{"formula": "cubic K2TiTeO6", "sg": "Fm-3m", "xc": "SevenNet-0 (machine-learned potential)", "longitudinal sound velocity vl (polycrystalline) [km/s]": 7.739, "polycrystalline shear wave velocity [km/s]": 4.664, "Debye temperature derived from elastic moduli [K]": 662.8}
{"formula": "Al2ScZn", "sg": "F-43m", "xc": "r2SCAN meta-GGA", "volume per atom [Å^3/atom]": 17.0}
{"formula": "orthorhombic HfNBr", "sg": "Pmmn", "xc": "HSE06+D3(BJ)", "highest zone-center phonon frequency of the computed cell [cm^-1]": 814.6}
{"formula": "ZnGeO3", "sg": "Amm2", "case": "+2.4% uniaxial strain along [010], other dimensions held", "xc": "DFT (PBEsol)", "strain energy per atom [meV atom⁻¹]": 6.104, "applied uniaxial stress (σ > 0 for tension) [GPa]": 5.655}
{"formula": "RbCrS2", "sg": "R3m", "xc": "optB86b-vdW+U", "largest local magnetic moment (spin contribution) [μB]": 3.241}
{"formula": "monoclinic ordered Sc0.25In0.25Ga0.5N", "sg": "C2/m", "xc": "PET-OMat-S+D3(BJ) (machine-learned potential)", "formation energy from the elements [eV per atom]": -0.54}
{"formula": "tetragonal AgGa3As2S2", "sg": "P-4m2", "xc": "HSE06 hybrid DFT", "remark": "without LO-TO splitting", "highest optical phonon frequency at Γ [cm^-1]": 340}
{"formula": "Ti4TaPd3", "sg": "P4/mmm", "xc": "HSE06 hybrid DFT", "volume per atom [Å^3/atom]": 16.0}
{"formula": "Y2HfO3", "sg": "I4/mmm", "xc": "revTPSS", "density of states N(E) averaged over approximately EF ± 0.2 eV [states/eV per atom]": 0.446}
{"formula": "rhombohedral CaY2P", "sg": "R-3m", "xc": "MACE-MPA-0 (machine-learned potential)", "formation energy from the elements [eV per atom]": -0.75}
{"formula": "monoclinic ordered BeZnSe0.5S1.5", "sg": "Cm", "xc": "r2SCAN meta-GGA", "hole conductivity effective mass (directional harmonic mean) [m_0]": 0.431, "highest zone-center phonon frequency of the computed cell [cm^-1]": 558.8, "formation energy referenced to the Cm phases of BeZnSe2 and BeZnS2 [meV atom⁻¹]": 5.187}
{"formula": "rhombohedral ordered Mg0.4Hg0.2Zn0.4Se", "sg": "R3m", "xc": "PET-OMat-S+D3(BJ) (machine-learned potential)", "K0 [GPa]": 53}
{"formula": "tetragonal ordered Zr0.75Ti0.25TaSi", "sg": "I4mm", "xc": "PET-OMat-S (machine-learned potential)", "formation energy from the elements [eV per atom]": -0.63}
{"formula": "t-ZrO2", "case": "at 20 GPa", "xc": "r2SCAN meta-GGA", "K0 [GPa]": 290, "experiment": "ZrO2 (phase not stated) at ambient pressure: bulk modulus 212 GPa"}
{"formula": "orthorhombic NbZr3C4", "sg": "Pmmm", "xc": "SCAN", "remark": "doubtful: it includes the strain energy of another functional's geometry", "formation energy from the elements [eV per atom]": -0.97}
{"formula": "CuAu-ordered CuAlS2", "xc": "PBEsol+D3", "theoretical band-gap energy [eV]": 1.52, "experiment": "CuAlS2 (chalcopyrite, I-42d): band gap 3.5 eV (direct)"}